First-principles data

When Ti at the hcp Ru Σ7 (213̄0)[0001] symmetric tilt GB (solute coverage of one atom per 0.61 nm²) is calculated with r2SCAN (remark: this method missed its lab check), the segregation energy from a substitutional site in bulk Ru (negative if bound) (most stable site) is -0.97 eV.